Task: estimate the HSE06 result for a free-standing 2D crystal of Ti$_2$S$_2$SeTe (on the lattice of Zr2S2SeTe).
Answer: electron affinity 4.9 eV

Q: What does PBE give for a free-standing 2D crystal of WO$_2$?
A: The electron affinity is 5.0 eV.

Q: What does HSE06 give for a free-standing 2D crystal of Hf$_3$S$_5$Se (+0.75% biaxial strain in its plane)?
A: The electron affinity is 4.8 eV.

Task: estimate the PBE result for a sheet of GeBiSbTe4 (uniaxial strain εyy = +2%, y in-plane and ⊥ shortest lattice vector) (remark: doubtful).
Answer: electron affinity 5.0 eV

Q: What does r2SCAN+D3(BJ)-ATM give for a free-standing 2D crystal of NaNbCl$_6$?
A: The electron affinity is 5.4 eV.

Q: What does HSE06 give for a free-standing 2D crystal of HfSnSeS$_3$?
A: The electron affinity is 6.1 eV.

Task: estimate the PBE result for a free-standing 2D crystal of SnPtS$_4$.
Answer: electron affinity 4.8 eV

Task: estimate the LDA result for a sheet of GaSe (+1% uniaxial strain along a shortest lattice vector).
Answer: electron affinity 3.8 eV